First-principles data

With PBEsol, we obtain for rhombohedral Sc₈AlIn₃Se₄ in No. 166 (remark: doubtful: the cell and its end members may not have kept one structure) an energy relative to the composition-weighted average of Sc₂InSe and Sc₂AlSe in their R3̄m forms of 5.213 meV/atom.
With PBEsol, we obtain for rhombohedral Sc₈Al₃InSe₄ in No. 166 (remark: doubtful: the cell and its end members may not have kept one structure) an energy relative to the composition-weighted average of Sc₂InSe and Sc₂AlSe in their R3̄m forms of 5.561 meV/atom.
Calculations on Sc4AlInSe2 in P2/m with SevenNet-l3i5 (machine-learned potential) yield an energy relative to the composition-weighted average of Sc₂InSe and Sc₂AlSe in their R3̄m forms of -1.574 meV/atom.